DFT results

Ta(NMe2)5 adsorbed on amorphous SiO2 with 4.1 OH per nm², coverage 0.69 per nm², reacted: TaC10H31N5 (with H from the surface, on O) by r2SCAN+rVV10 (remark: this method missed its lab check; one small patch, and a learned potential made the glass; the surface is metastable, as it has a lower form; other products may be lower) → reactive adsorption energy from the gas (negative if exothermic) -2.18 eV
bare Mo(110) substrate, ordered monolayer of the carboxylic acid C9H18O2 (R-COOH → RCOO* + ½ H2, R = octyl), 4.77 molecules per nm², 1 per cell by rev-vdW-DF2 (remark: this kind of calculation missed its lab check; such changes were mostly too negative; a carboxylate has bent over, and binds through its carbon too) → change in work function on coating -0.91 eV
CCCHCC* → CCHCC* + C* on Ru(10$\bar{1}$1) by optB88-vdW//rev-vdW-DF2 (remark: the same calculation in rev-vdW-DF2 missed its lab check) → activation barrier from the adsorbed reactant 0.97 eV
reaction Ni(CO)$_4$(g) + 2 SiH$_4$(g) → NiSi$_2$(s) + 4 CO(g) + 4 H$_2$(g), per Ni(CO)$_4$ consumed by optB88-vdW//rev-vdW-DF2 (remark: this method missed its lab check, putting depositions too far uphill) → electronic reaction energy 1.64 eV, reaction free energy with each gas at 1 bar (200 °C) -1.55 eV, reaction free energy with each gas at 1 bar (300 °C) -2.15 eV, reaction free energy with each gas at 1 bar (400 °C) -2.76 eV
InGaZnO$_4$ with an amorphous structure, O atom (neighbours Ga at 1.87 Å (which has 4 O), Zn at 1.93 Å (4 O), In at 2.08 Å (5 O); 2.76 Å from the defect) at an O vacancy (charge +2; the missing O was bonded to 2 In and 1 Zn; nearest metals Zn at 2.0 Å, In at 2.1 Å, In at 2.3 Å, Zn at 2.7 Å and Zn at 3.1 Å), 1 eV broadening, energy scale calibrated to ZnO's measured peak by r2SCAN with half a core hole (remark: not checked against measurements; a learned potential made the glass) → peak cross-section of the O K-edge absorption (1st of 2 peaks) 1.24 Mb, peak cross-section of the O K-edge absorption (2nd of 2 peaks) 0.58 Mb
oxidation of the Ge–Ge bond in the germanium cluster model GeH$_2$(OH)–GeH$_3$ by HO$_2$⁻ in aqueous solution, 3 further explicit waters, etchant at 1 mol/L, one-step oxidation by r2SCAN-D4/SMD//B3LYP-D4 (remark: this method missed its lab check) → Gibbs energy of the reactant complex relative to the separated reactants (25 °C) 10.2 kJ/mol, Gibbs energy of the transition state relative to the separated reactants (2 Ge-O bonds form, Ge-Ge breaks, O-O breaks and H transfer, 25 °C) 40.3 kJ/mol, Gibbs energy of the product complex relative to the separated reactants (25 °C) -350.7 kJ/mol
amorphous HfO$_2$ with 6.7 OH/nm², tetrakis(dimethylamido)hafnium adsorbed on a full inhibitor layer of trimethoxy(phenyl)silane (bound by SiPh(OMe)3 + H* → SiC8H11O2* + CH4O; 2.5 per nm²), less one molecule per cell,, 1.19 nm² cell, gas at 10 Pa by transition-state theory on ωB97M-V//r2SCAN+rVV10 (remark: not checked against measurements; one patch of a glass that a learned potential made; the reference layer relaxed to a lower form; with estimated vibrations) → log10 of the equilibrium fractional coverage by the intact molecule, ignoring reactions (250 °C) -5.4
surface step TaBr$_5$* + AlI$_2$* → TaBr$_4$* + AlBrI$_2$* on the aluminum-terminated (110) face of Al$_3$Ta by RPBE//rev-vdW-DF2 (remark: close to its periodic image, so may depend on the cell's size) → activation barrier from the separately adsorbed reactants 0.31 eV
interstitial oxygen in a monoclinic HfO$_2$(001) stack between TiN(111) electrodes, 1.3 Å from the electrode's outer plane at interface 2, 6.3×10¹³ per cm² by LAK (remark: one site in one model; not checked against measurements) → formation energy at the electrode's Fermi level (against O2 molecules) -5.56 eV
isolated neutral Co–Cu atom pair, lowest electronic state found, classical scattering by the repulsive part of the potential, by centre-of-mass energy by scalar-relativistic MP2 (remark: not checked against measurements; less sure, as one determinant describes the pair poorly) → momentum-transfer cross section (at 100 eV) 3.30 Å², momentum-transfer cross section (at 300 eV) 2.06 Å², momentum-transfer cross section (at 1000 eV) 1.09 Å², momentum-transfer cross section (at 3000 eV) 0.573 Å²
vacancy-compensated La-doped Hf$_{0.5}$Zr$_{0.5}$O$_2$ (monoclinic, P21/c) with 6.25% La on cation sites and 1.56% vacancies on O sites, clamped to the polar phase's (001) plane at -3% biaxial strain, in its own lowest orientation, one quasi-random Hf15Zr15La2O63 cell by r²SCAN (remark: not checked against measurements) → calculated band gap (counting any defect levels) 4.09 eV
vacancy-compensated Y-doped Hf$_{0.5}$Zr$_{0.5}$O$_2$ (monoclinic, P21/c) with 6.25% Y on cation sites and 1.56% vacancies on O sites, clamped to the polar phase's (111) plane at 0% biaxial strain, in its own lowest orientation, one quasi-random Hf15Zr15Y2O63 cell by r²SCAN (remark: not checked against measurements; the monoclinic phase is strongly distorted) → shortest edge of the pseudocubic cell 5.108 Å, middle edge of the pseudocubic cell 5.205 Å, longest edge of the pseudocubic cell 5.409 Å